DFT results

## ordered PdIn0.5Ga0.5 (P21)
DFT (r2SCAN) results
hyperbolic bandwidth: 0.00 eV
average interband dielectric loss factor ε″ over the 800–2500 nm band: 30

## SrIrGe (P213)
DFT (r2SCAN) results
reflection dip wavelength λ_dip: 460 nm
reflectivity at the dip: 47 %

## ScTi3Ni4 (R-3m)
DFT (r2SCAN) results
optical reflectivity R at 450 nm: 47 %
optical reflectivity R at 550 nm: 44 %
optical reflectivity R at 633 nm: 44 %
optical reflectivity R at 650 nm: 46 %

## Ba2CuGe3 (Fmmm)
DFT (r2SCAN) results
formation enthalpy: -0.6 eV/atom

## Sr2Ca3Sb4 (P21/c)
r2SCAN+rVV10 results
average Bader charge of Sr: 1.39 e
average Bader charge of Ca: 1.38 e
average Bader charge of Sb: -1.73 e

## Pt3Ag (Cmmm)
DFT (r2SCAN) results
ρ × λ (worst axis): 7.69 ×10⁻¹⁶ Ω m²

## La2RhGe (P21/m)
DFT (r2SCAN) results
elastic tensor component C11: 70.1 GPa
elastic tensor component C12: 29.1 GPa
elastic tensor component C13: 50.2 GPa
elastic tensor component C22: 69.3 GPa
elastic tensor component C23: 36.1 GPa
elastic tensor component C33: 85.4 GPa

## ScMnCu4 (F-43m)
DFT (r2SCAN) results
formation enthalpy: -0.2 eV/atom

## VTcSe4 (Cm)
r2SCAN+rVV10 results
bare Drude plasma energy: 1.14 eV
minimum unscreened plasma energy over polarizations: 0.56 eV
lowest-energy plasmon: 7.40 eV
solar-weighted absorptance of an optically thick sample: 60 %
visible light transmission (VLT) through a 10 nm film: 34 %
hyperbolic bandwidth: 0.00 eV

## C7H6N4O2 (P21/c)
r2SCAN + SOC results
magnitude of the valence-band spin splitting: 0.00 meV
valence-band linear Rashba/Dresselhaus spin-splitting coefficient: 0.00 eV Å
CB spin splitting: 0.00 meV
linear spin-splitting coefficient of the conduction band: 0.00 eV Å

## Pd3Pt2In4 (C2/m)
DFT (r2SCAN) results
D(EF) with spin-orbit interaction: 0.28 per eV per atom

## Tl2PuSnTe4 (P2/m)
r2SCAN+rVV10 results
tin 5s occupation number per atom: 1.8
DOS-weighted average of E − EF over occupied Sn 5s states: -5.92 eV
tin 5p occupation number per atom: 1.9
tellurium 5s occupation number per atom: 1.7
DOS-weighted average of E − EF over occupied Te 5s states: -10.77 eV
tellurium 5p occupation number per atom: 4.3